First-principles data

compound & symmetry & method & remark & result \\
\hline
hexagonal TaNb₂B₆ & P6/mmm, No. 191 & DFT (r2SCAN) & - & elastic constant (C11) 620 GPa; elastic constant (C12) 126 GPa; elastic constant (C13) 198 GPa; elastic constant (C33) 448 GPa; elastic constant (C44) 227 GPa \\
orthorhombic HfGa₂Al₈ & Immm, No. 71 & DFT (r2SCAN) & - & elastic constant (C11) 130 GPa; elastic constant (C12) 62.6 GPa; elastic constant (C13) 59.2 GPa; elastic constant (C22) 126 GPa; elastic constant (C23) 76.1 GPa; elastic constant (C33) 146 GPa \\
trigonal Bi₂CdO₆ & P321, No. 150 & DFT (r2SCAN) & - & electron mass (in the ab plane) 0.18 m_e; electron mass (along c) 0.16 m_e \\
Sr2CaAu & Cmcm & DFT (r2SCAN) & - & unscreened plasma energy of free electrons 3.15 eV; least unscreened plasma energy over polarisations 2.50 eV; lowest plasmon 3.62 eV; width of clear window above plasmon 0.00 eV; plasmonic quality −ε1/ε2 at 633 nm 1.1; sunlight absorbed by an opaque piece 33 % \\
rhombohedral ordered Cu₄Se₁.₅S₁.₅ & R3̄m, No. 166 & DFT (r2SCAN) & - & absorption of a small sphere in water (400 to 700 nm) 13 μm²/μm³; absorption of a small sphere in water (700 to 1350 nm) 22 μm²/μm³ \\
monoclinic LiNd₂IrO₆ & P2₁/c, No. 14 & r²SCAN shifted to the HSE06 gap & 4f levels left out & calculated onset above band gap 0.07 eV; onset of direct absorption at 10 per μm 1.68 eV; direct absorption at 589 nm 17 per μm; efficiency of an ideal solar cell 0.5 μm thick by direct absorption 26.9 % \\
rhombohedral Ba₃Pd₂Pt₇ & R3̄m, No. 166 & DFT (r2SCAN) & - & electrons per atom (filled shells, Ba 5p) 6.0; band centre from the Fermi level (filled shells, Ba 5p) -13.08 eV; electrons per atom (filled shells, Pd 4d) 9.4; band centre from the Fermi level (filled shells, Pd 4d) -2.41 eV; electrons per atom (filled shells, Pt 5d) 9.1; band centre from the Fermi level (filled shells, Pt 5d) -2.92 eV \\
tetragonal Y₆C₂Bi₃ & I4/mmm, No. 139 & r²SCAN+rVV10 & - & shear modulus 38.3 GPa; Young's modulus 96.7 GPa; Poisson ratio 0.26; density 6.83 g/cm³; hydrostatic bulk modulus 67.7 GPa; universal anisotropy index 0.40 \\
monoclinic Mo₃MnB₄ & Pm, No. 6 & DFT (r2SCAN) & - & volume 10.0 Å³/atom \\
triclinic MnAu₄Ga & P1̄, No. 2 & DFT (r2SCAN) & - & electrons per atom (filled shells, Ga 4p) 2.5; band centre from the Fermi level (filled shells, Ga 4p) -4.35 eV \\
tetragonal Tl₃BiCl₆ & P4₂/m, No. 84 & r²SCAN+rVV10 & - & electron mass (in the ab plane) 0.75 m_e; electron mass (along c) 0.35 m_e \\
KTlIn2Cl8 & I-4 & r²SCAN+rVV10 & - & field gradient Vzz (K) 0.028 ×10²¹ V/m²; field gradient's asymmetry (K) 0.00; quadrupole coupling size (K) 0.041 MHz; highest NQR line (K) 0.020 MHz; field gradient Vzz (Tl) -0.131 ×10²¹ V/m²; field gradient's asymmetry (Tl) 0.00 \\